First-principles data

interstitial H near the β-Ga2O3(010)/a-SiO2 interface, distance to interface 2 = 0.6 Å, in a-SiO2, CN(O) = 1 at q = +1, CN(Ga) = 1 at q = -1 by hybrid DFT (HSE06) (remark: one site in one model; a metastable level; this method missed its lab check) -> vertical level above valence band of β-Ga2O3 (charge 0 to -1) 3.34 eV, Franck-Condon shift in the final state of the 0 → -1 charge transition 1.59 eV, configuration-coordinate difference ΔQ between the 0 and -1 charge states 6.2 amu^½ Å